An aluminum atom occupying a hafnium lattice site paired with a magnesium atom occupying a hafnium lattice site in o-hafnium(IV) oxide (space group Pca21) was studied in hybrid DFT (HSE06), where its metastable transition level above valence band (-2/-3) equals 1.59 eV and its metastable transition level below conduction band (-2/-3) equals 4.50 eV.